Simulation summary

| formula | symmetry | system | functional | remark | formation energy [eV per atom] |
|---|---|---|---|---|---|
| lanthanum nickel palladium nitride La4NiPdN4 | Cmmm, #65 | - | r2SCAN meta-GGA | - | -1.35 |
| La4PtSeS2 | Imma, #74 | - | r2SCAN meta-GGA | - | -2.07 |
| Cu2GeSSe2 | Imm2, #44 | - | r2SCAN meta-GGA | doubtful: it includes the strain energy of another functional's geometry | -0.32 |
| Sr-Mg-Ga compound SrMgGa | Pnma, #62 | - | SCAN+rVV10 | doubtful: it includes the strain energy of another functional's geometry | -0.35 |
| Nb-Fe compound Nb2Fe | I4/mmm, #139 | - | r2SCAN meta-GGA | - | 0.06 |
| Mg2Sc3Ag | P4/mmm | - | r2SCAN+rVV10 | - | -0.12 |
| manganese rhenium cadmium germanide MnRe5Cd2Ge4 | Cmmm, #65 | - | DFT (PBEsol) | not the ground state | 0.34 |
| Mg4Nb4FeRu3Ni4 | P-43m | - | revTPSS | doubtful: it includes the strain energy of another functional's geometry | -0.06 |
| LuH2Br | R-3m, #166 | ultrathin sheet, layer count 1 | rVV10 | - | -1.12 |
| Mo-Cu compound MoCu | P4/mmm, #123 | - | SCAN+rVV10 | doubtful: it includes the strain energy of another functional's geometry | 0.26 |
| barium copper oxide Ba2Cu2O3 | C2/m, #12 | - | HSE06 hybrid DFT | - | -1.75 |
| ordered Cd0.8Hg0.2Se | R3m, #160 | - | r2SCAN meta-GGA | - | -0.65 |